reaction Si3H8* → SiH3SiH2* + SiH3* on Ru/Si-terminated CsCl-type RuSi(110) precovered with 2.1 tmm per nm², 0.97 nm² cell, tmm: trimethylenemethane by harmonic transition-state theory on rev-vdW-DF2 (remark: this method missed its lab check on clean surfaces' barriers; the barrier may be far too high, as the path may not begin at the reactant's lowest pose; the layer rearranges into a higher form than its reference, and a lower one may exist) → log10 of the reactive uptake coefficient at 300 °C, excluding site blocking by the layer 0.0
Rh_1 on Pd(111) by transition-state theory on r2SCAN+rVV10 with PBEsol's prefactor (remark: this method missed its lab check on barriers; the slab's magnetism may be an artefact; only a scale, as the barrier is under 3 kT) → hopping rate per path in the easiest direction at 25 °C 1.5e+11 s⁻¹, hopping rate per path in the easiest direction at 100 °C 2.6e+11 s⁻¹, hopping rate per path in the easiest direction at 250 °C 4.9e+11 s⁻¹, hopping rate per path in the easiest direction at 400 °C 7e+11 s⁻¹
Mo(110)-(2×1) with 0.5 ML of O in threefold hollow sites, surface O atom (bonded to 3 Mo, and to Hf of the adsorbate; 0.2 Å above the adsorbate-free surface's top heavy atom) beside intact adsorbed HfCp2Cl2, at a coverage of 0.89/nm² by PBEsol ΔSCF on r2SCAN+rVV10 geometries (remark: its lab check passed, but had no case like this) → O 1s binding energy (referenced to the Fermi level, calibrated to one measured line) 530.98 eV
monoclinic HfO2 [P21/c], Ca on Hf's site next to S on O's site, charge +1, spin 1/2, on the O site with 3 Hf at a mean 2.08 Å, about C1 symmetry, nucleus: O with 4 Hf at 2.12 to 2.28 Å, 2.82 Å from the atom with the most spin by HSE06 (remark: this charge is never the stable one) → principal component of A(¹⁷O) with the smallest absolute value -2.32 MHz, principal component of A(¹⁷O) with the second-largest magnitude -2.51 MHz, largest-magnitude principal value of the ¹⁷O hyperfine tensor -8.45 MHz, core-polarization contribution to the ¹⁷O isotropic hyperfine coupling constant 1.35 MHz
monoclinic ZrO₂, Se at the O position, charge -1, spin 1/2, on the O site with 3 Zr at a mean 2.09 Å, about C1 symmetry, nucleus: Zr with 6 O at 2.14 to 2.27 Å and 1 Se at 2.49 Å, with the most spin by r2SCAN on HSE06 geometries (remark: not checked against measurements) → quadrupole interaction constant eQV_zz/h for zirconium-91 -25.4 MHz
gallium zinc oxide (amorphous, 1 Ga per 5 Zn), random O atom, undefected by r2SCAN with a full core hole (remark: such values missed their lab check; a learned potential made the glass) → mean O K-edge absorption centroid energy of the 3 O atoms bonded to 2 Ga and 1 Zn (window 528–548 eV, broadening 1 eV, energy scale calibrated to the measured peak of ZnO) 538.89 eV, mean O K-edge absorption centroid energy of the 6 O atoms bonded to 1 Ga and 2 Zn (window 528–548 eV, broadening 1 eV, energy scale calibrated to the measured peak of ZnO) 538.70 eV, mean O K-edge absorption centroid energy of the 22 O atoms bonded to 1 Ga and 3 Zn (window 528–548 eV, broadening 1 eV, energy scale calibrated to the measured peak of ZnO) 538.62 eV, site-averaged O K-edge XANES centroid for O coordinated by 4 Zn (24 sites, range 528–548 eV, broadening 1 eV, aligned to the experimental ZnO peak) 538.55 eV
AlN (0001) face with adsorbed fluorine (F/top-layer Al atomic ratio = 0.75), O atom (bonded to H and C, and to Al of the surface; donating an H bond to F) of intact adsorbed MeOH, at a coverage of 1.00/nm² by HSE06 ΔSCF on r2SCAN+rVV10 geometries (remark: not checked against measurements; the slab has an unscreened polarization field; a bond of the surface opens) → O 1s core-level shift relative to O bonded to H and C in gas-phase methanol 1.03 eV
adsorbed HCOOH on Ir(111) with preadsorbed CH₂CHCH₂ at 2.9 per nm², supercell area of 1.03 nm² by r2SCAN+rVV10//rev-vdW-DF2 (remark: the same calculation in rev-vdW-DF2 missed its lab check on clean surfaces) → adsorption energy E_ads (negative = bound) -0.86 eV, adsorption energy difference from the bare surface (positive if weaker) 0.10 eV
α-cristobalite SiO2(101) with 4.9 single silanols per nm², band of the torsion of OH bonded to Si (mixed with the antisymmetric Ru-C stretch of C bonded to O and Ru; one mode per cell) at the reacting site after the step Ru(chd)(CO)3 → Ru(chd)(CO)2* + CO (chd = 1,3-cyclohexadiene), 1.6 nm² cell by r2SCAN+rVV10 (remark: such values missed their lab check in r2SCAN+rVV10; the product may have lower forms) → harmonic frequency 528 cm⁻¹
solid Cr(C13H14)(CO)3 (C13H14 has SMILES C=CCC1C(C)=Cc2ccccc21), molecular solid, P21/c, 4 f.u. per primitive cell by r2SCAN+rVV10//rev-vdW-DF2 (remark: the same calculation in rev-vdW-DF2 missed its lab check on differences between like compounds) → ΔE_sub (static, no vibrations) 136.8 kJ/mol, approximate solid-to-gas enthalpy change at 298 K (static energy change − 2RT) 131.9 kJ/mol
wurtzite AlN with 8.33% Zn and 8.33% Hf on the cation sublattice, (0001) layer under equibiaxial strain of 0%, one Al₄₀Zn₄Hf₄N₄₈ special quasi-random cell, domain-wall-free polarity inversion through the h-BN-like layered structure by r2SCAN+rVV10 (remark: this method missed its lab check; real films switch at far lower fields) → intrinsic Ec from the steepest slope of the path (forward) 31.1 MV/cm, intrinsic coercive field from the maximum slope of the switching path, backward 31.1 MV/cm
Al(CH₃)₂Cl₂ + TiCl₃ → Ti(CH₃)Cl₃ + Al(CH₃)Cl₂ reaction with all species adsorbed on Al-terminated Al₃Ti(110) by harmonic transition-state theory on r2SCAN+rVV10//rev-vdW-DF2 (remark: the same calculation in rev-vdW-DF2 missed its lab check on barriers; may include the slab's own magnetism; the barrier may be too low, as DFT didn't follow the whole path; only an estimate, as no saddle converged) → log₁₀(k1/s⁻¹), forward step, per site with θ = 1 for each adsorbed reactant, T = 200 °C 3.4, log₁₀(k1/s⁻¹), forward step, per site with θ = 1 for each adsorbed reactant, T = 300 °C 4.8, log₁₀(k1/s⁻¹), forward step, per site with θ = 1 for each adsorbed reactant, T = 400 °C 5.7
SiGe (F-43m) with V on 3.12% of the Si sites (7.3×10²⁰ cm⁻³), ordered alloy, periodic array of neutral dopants, at the undoped r2SCAN lattice, no spin-orbit coupling by LAK on r2SCAN geometries (remark: not checked against measurements) → total magnetization per dopant atom 2.66 μ_B, local magnetic moment of V 2.17 μ_B, spin magnetic moment on the atoms coordinating V -0.12 μ_B
V_O defect in amorphous In-Ga oxide, In/Ga = 3/1, mean value over the sites by HSE06 (relaxed in HSE06) + transition-state theory with r2SCAN prefactors (remark: a learned potential made the glass; not checked against measurements; leaves out hops that are too fast for the theory, which lowers the mean) → log10 k_hop(100 °C) in s⁻¹, minimum-Em vacancy jump, vacancy charge +2 5.8
NiAl [Pm-3m], in uniaxial strain normal to (110), lateral lattice held by r²SCAN (remark: past the first instability in r2SCAN) → strain energy at 12% tensile strain 129.9 meV/atom, strain energy at 15% tensile strain 188.8 meV/atom, strain energy at 18% tensile strain 252.5 meV/atom, strain energy at 21% tensile strain 318.7 meV/atom, strain energy at 24% tensile strain 385.3 meV/atom, strain energy at 27% tensile strain 450.6 meV/atom
SiH₃(ads) on (Ni,Si)-terminated NiSi(111) with preadsorbed Ni (7.8 nm⁻²), supercell area of 1.16 nm² by optB88-vdW//rev-vdW-DF2 (remark: the same calculation in rev-vdW-DF2 missed its lab check on clean surfaces; an adsorbed state may be short-lived) → formation energy relative to SiH₄(g) and H₂(g) -1.54 eV, adsorption energy difference from the bare surface (positive if weaker) -0.66 eV
a-Si₃N₄ (NH₂ areal density = 4.3 nm⁻², NH areal density = 4.3 nm⁻²), etch step (*N)2(*NH)Si(NH2) + HF(g) + H2O(g) → (*N)2SiF(NH2)···*NH2 + H2O(g) (HF adding across the Si-N back bond (to *NH), with H2O as the proton's relay), the Si atom with initial neighbours N 1.71 Å, N 1.71 Å, N 1.81 Å, N 1.85 Å, 1.16 nm² slab cell by rev-vdW-DF2//r2SCAN+rVV10 (remark: not checked against measurements; its edge-sharing tetrahedra may be unusually reactive; one patch of a glass that a learned potential made; one site of one small amorphous model; other bonds change too; the surface is metastable, as it has a lower form) → ΔE_rxn with reactants and products at infinite separation -2.64 eV
gaseous Ti(CH2)(CH3)Cp2 by ωB97X-D3(BJ) → dipole moment 1.47 D
amorphous InGaZnO_x (In/Ga/Zn molar ratio 5/1/6), Zn atom (bonded to 4 O; 3.29 Å from the defect) at an O vacancy holding one H (charge +1; as H on metal; the missing O was bonded to 3 In and 1 Zn; nearest metals Zn at 2.0 Å, In at 2.3 Å, In at 2.4 Å, In at 2.8 Å and In at 2.8 Å) by HSE06 on r2SCAN geometries (remark: such values missed their lab check; a learned potential made the glass) → C_Q (e²qQ/h) of ⁶⁷Zn 20.6 MHz
β-Ga₂O₃ [No. 12], defect pair of Si at the Ga position and Zn at the Ga position, charge +1, at a 4-fold site of Ga, C1 symmetry, local vibrational mode: the highest of 4, mainly a stretch of O-Si by r²SCAN → squared amplitude of the normalised mass-weighted eigenvector on one O atom at a distance of 1.62 Å from the defect Si 0.56, proportion of the vibrational mode's kinetic energy localised on the silicon of the defect 0.39
wurtzite AlN(0001) capacitor with short-circuited Pt(111) electrodes, 8 cation planes thick, fcc Pt strained to fit the film, abrupt single-domain model, with 1/3 H added for each outermost cation at its top interface, polarized away from the top interface by LDA on r2SCAN+rVV10 geometries (remark: not checked against measurements; an electrode reconstructed; an electrode reconstructed in the reference capacitor) → change in electron barrier height at the top interface relative to the stoichiometric interface -0.09 eV
surface obtained by adding 10.2 Cl atoms per nm² to pristine Si(100) with tilted dimers in p(2×2) order, one impact of a neutral 15 eV Ar atom, incident normally, aim point 0.1 Å from the uppermost atom, Cl, path passing Cl 1.0 Å above the top at 0.10 Å and Si at the top at 1.68 Å, slab at 0 K by PBEsol on r2SCAN geometries (remark: not checked against measurements; one trajectory, not a mean) → ΔE from the pre-impact slab and free projectile to the relaxed slab and everything that left it, at rest 3.37 eV
4H-SiC, defect pair of O at the C position and H in an interstitial position, quasi-cubic (k) C site, total magnetic moment 0 μB for q = +1 and 1 μB for q = 0, metastable configuration for q = +1 by HSE06 → ε(+/0) − Ev 2.90 eV, Ec − ε(+/0) 0.24 eV
the aqueous cleavage of the In-P bond of In(OH)2(H2O)-PH2 (a cluster model of InP) by HF, 6 further explicit waters, etchant at 1 mol/L, a path on which the metal first binds the new group by ωB97M-V/SMD//B3LYP-D4 (remark: this method missed its lab check; includes the metal's uptake of water; the metal may hold too few waters) → ΔG(separated reactants → reactant complex) at 25 °C -37.0 kJ/mol, free energy of TS1 (H transfer) relative to isolated reactants at 25 °C 38.4 kJ/mol, G(INT1) − G(separated reactants), intact bond, metal with no new group other than water, 25 °C -0.3 kJ/mol, free energy of the second transition state with respect to the isolated reactants, In–F bond making and In–O bond breaking, 25 °C 19.3 kJ/mol, relative Gibbs energy ΔG of INT2 (bond uncleaved, incoming non-water group bound to the metal, 25 °C, separated reactants as zero) -16.2 kJ/mol, product-complex free energy at 25 °C, referenced to the free reactants -20.8 kJ/mol
cubic In₂O₃, Os at the In position, indium site having 6 oxygen neighbours, mean distance 2.18 Å, excess of spin-up over spin-down worth 3 μB at charge +2 and 2 μB at charge +1 by DD-r2SCAN + one-dimensional multiphonon theory with HSE06 coupling (remark: from an extrapolated curve; near or past the s-wave limit, so it only shows fast capture; depends on where the coupling is taken; such values missed their lab check badly, and real capture can be far faster) → direct multiphonon electron capture cross-section at 300 K, charge state +2 2.1e-13 cm²
AbC AcB-stacked antiparallel bilayer PbCl₂ of CdI₂ type, stacking listed bottom to top, anions in uppercase by rev-vdW-DF2 (remark: not checked against measurements) → interlayer distance between facing atomic planes 2.686 Å, electrostatic potential difference (vacuum above minus vacuum below) -80.7 mV, interlayer shear mode frequency in the rigid-layer approximation 17.7 cm⁻¹, rigid-layer breathing mode frequency 25.2 cm⁻¹, change in average atomic-site electrostatic potential from the bottom layer to the top layer -81.4 mV
CH₃CH₂I* → CH₂CH₂I* + H* on ethylbenzene-precovered Ru(0001) (1.3 molecules/nm²), 1.59 nm² cell, PhEt: ethylbenzene by optB88-vdW//rev-vdW-DF2 (remark: the same calculation in rev-vdW-DF2 missed its lab check on clean surfaces' barriers; a reactant or product has no intact minimum; the clean surface's cell may differ in width; the clean surface's value is doubtful; further bonds break past the saddle) → change in transition-state energy from the clean surface, with both energies relative to the gas 0.19 eV
ordered Hf₀.₅Zr₀.₅O₂ [No. 7], defect pair of Al at the Zr position and Ga at the Hf position, polar orthorhombic phase, Hf and Zr in alternate (001) planes, charge -2, atom: Al with 6 O at 1.87 to 2.09 Å, part of the defect by r²SCAN → ground-state partial charge on aluminum from Bader analysis 2.53 e
single Ti atom on freestanding 1T-PtS₂ monolayer with two S vacancies at nearest sites on opposite faces by RPBE on r2SCAN+rVV10 geometries (remark: not checked against measurements; may not be converged; the empty opening is metastable; a lower state that displaces an atom of the sheet isn't counted) → barrier to cross the sheet from its most stable binding site 0.51 eV
gas-phase dissociation Cu(nacnac)(OH2)⁺ → Cu(nacnac)⁺ + H2O, nacnac: N,N'-dimethyl-2,4-pentanediiminato by ωB97M-V//ωB97X-D3(BJ) (remark: not checked against measurements; a structure keeps a stray imaginary mode) → ΔE_diss(0 K) 0.91 eV
Si₂N₂O, struck Si lattice atom, sinoite structure, c < b < a, PKA bonded to 3 N and 1 O, 200-atom cell, 0 K, recoil along [-1 0.3 -0.33], 23° from the nearest bond direction, impact parameter 0.6 Å to the O atom 1.5 Å ahead, single trajectory at E_PKA = 32.6 eV by r2SCAN molecular dynamics → elapsed time t at peak PE 75.9 fs, PKA displacement magnitude Δr at maximum E_pot 2.71 Å, minimum N–N distance reached in the cell 2.09 Å, N–O distance of closest approach in the simulation cell 1.34 Å, N–Si distance of closest approach in the simulation cell 1.53 Å, minimum O–O distance reached in the cell 2.41 Å
pre-reactive complex in the gas-phase reaction of AlCl₃ with CH₃C(O)OH forming Al(CH₃C(O)O)Cl₂ and HCl, spin multiplicity 1 by PW6B95-D3(BJ)//ωB97X-D3(BJ) (remark: not checked against measurements) → H − H(separated reactants) at 298 K -147.1 kJ/mol